Computed values

[RPBE//rev-vdW-DF2] the reaction CH3NC* + O* → CH2NC* + OH* on W(110): Ea relative to separately adsorbed reactants = 1.80 eV
[r2SCAN+rVV10//rev-vdW-DF2] Rh(CH2CHCH2)2 + O → Rh(CH2CHCH2) + CH2CH(CH2)O reaction with all species adsorbed on Rh(211) (remark: the same calculation in rev-vdW-DF2 missed its lab check; the path may rise further; a much lower path may exist; only an estimate, as no saddle converged; the slab's lower magnetic state isn't used): Ea relative to separately adsorbed reactants = 2.57 eV
[rev-vdW-DF2] the reaction IrHCl2* + H* → IrCl2* + H2* on Ir(111) (remark: this method missed its lab check; only an estimate, as no saddle converged): Ea relative to separately adsorbed reactants = 1.38 eV
[optB88-vdW//rev-vdW-DF2] reaction Ru(C2H5)Cp(CO)2* + O* → Ru(C2H4)Cp(CO)2* + OH* on Ru(0001) (remark: the same calculation in rev-vdW-DF2 missed its lab check): Ea relative to separately adsorbed reactants = 1.74 eV
[optB88-vdW//rev-vdW-DF2] TiCl2* + H* → TiCl* + HCl* on the Si-terminated C49-TiSi2(021) surface (lattice parameters a < c < b) (remark: the same calculation in rev-vdW-DF2 missed its lab check; only an estimate, as no saddle converged): Ea relative to separately adsorbed reactants = 1.43 eV
[r2SCAN+rVV10//rev-vdW-DF2] Al(N(CH3)2)2 + RhF6 → Al(N(CH3)2)2F + RhF5 (all species adsorbed, RhAl(110), Al/Rh termination) (remark: the same calculation in rev-vdW-DF2 missed its lab check; the path may rise further; a lower minimum lies just before the saddle; only an estimate, as no saddle converged; further bonds break past the saddle; the top lies below the separated reactants or products): Ea relative to separately adsorbed reactants = -0.49 eV
[rev-vdW-DF2] surface reaction H2* + O* → OH* + H* on the Mo(321) surface (remark: this method missed its lab check): Ea relative to separately adsorbed reactants = 0.92 eV
[rev-vdW-DF2] surface reaction NH3_ads + O_ads → NH2_ads + OH_ads on Al-terminated Al3Ta(110) (remark: this method missed its lab check): Ea relative to separately adsorbed reactants = 0.46 eV
[RPBE//rev-vdW-DF2] formation of Al(CH3CH(CH2)CH3)2Cl* and RuCl(CO)3* from Al(CH3CH(CH2)CH3)2* and RuCl2(CO)3* on the Al termination of RuAl(100): Ea relative to separately adsorbed reactants = 0.78 eV
[rev-vdW-DF2] reaction Si3H8* + Cl* → SiH3SiH2SiH2* + HCl* on Ni/Si-terminated NiSi(010) (axes b < a < c) (remark: this method missed its lab check; an adsorbate has partly split): Ea relative to separately adsorbed reactants = 1.22 eV
[rev-vdW-DF2] reaction of adsorbed Si3H8 with adsorbed Cl to form adsorbed SiH3SiH2SiH2 and HCl on silicon-terminated RhSi(011) (MnP-type structure with b < a < c) (remark: this method missed its lab check; only an estimate, as no saddle converged): Ea relative to separately adsorbed reactants = 1.24 eV
[optB88-vdW//rev-vdW-DF2] reaction Mo(OH)* + H* → Mo* + H2O* on Si-terminated Mo3Si(110) (remark: the same calculation in rev-vdW-DF2 missed its lab check; the saddle is only one stage's, and another may be higher; DFT didn't follow the whole path): Ea relative to separately adsorbed reactants = 1.71 eV
[RPBE//rev-vdW-DF2] reaction Ti(CH3CH(CH3)O)3(NH)* + H* → Ti(CH3CH(CH3)O)2(NH)* + CH3CH(CH3)OH* on N/Ti-terminated TiN(100) (remark: the saddle is only one stage's, and another may be higher; DFT didn't follow the whole path): Ea relative to separately adsorbed reactants = 0.93 eV
[optB88-vdW//rev-vdW-DF2] CH3C(CH2)N + O → CH3C(CH)N + OH reaction with all species adsorbed on Co(0001) (remark: the same calculation in rev-vdW-DF2 missed its lab check): Ea relative to separately adsorbed reactants = 1.19 eV
[optB88-vdW//rev-vdW-DF2] surface reaction TiI4* + AlH2* → AlH2I* + TiI3* on the Al-terminated γ-TiAl(110) surface (remark: the same calculation in rev-vdW-DF2 missed its lab check; an adsorbed state has a lower form, perhaps behind a barrier; the path may rise further; only an estimate, as no saddle converged; the top lies below the separated reactants or products): Ea relative to separately adsorbed reactants = -0.02 eV
[RPBE//rev-vdW-DF2] H2* + Cl* → HCl* + H* on an Si-terminated tetragonal-phase WSi2(112) slab: Ea relative to separately adsorbed reactants = 1.32 eV